Calculated properties

We ran HSE06 on Ba₃PtPd₄Au₄ [P2, monoclinic] and found that its theoretical electronic band gap is 0.0 eV.

We ran HSE06 on HfTiMnRh [P4mm] and found that its theoretical electronic band gap is 0.0 eV.

We ran HISS on a (010) slab of Ag₂MnCr₂S₆ [C2/m, monoclinic] (5.1 Å film) (remark: doubtful: the result may owe much to the strain of another method's geometry) and found that its theoretical electronic band gap is 0.5 eV.

When a (110) slab of Zr₄Ag [I4/m, tetragonal] (10.0 Å film) is calculated with r2SCAN, the theoretical electronic band gap is 0.0 eV.